DFT results

Q: What does HSE06 with r2SCAN's spin-orbit shift give for MgAl2S4/MoSi2N4 bilayer?
A: The theoretical Eg(MoSi2N4) is 2.40 eV and the theoretical Eg(MgAl2S4) is 3.02 eV.